When Cu2Sb (P4/nmm) is measured, the band gap is 0 eV (a metal, no gap). Calculations on Cu2Sb (P4/nmm) with r²SCAN yield a computed energy band gap of 0.00 eV.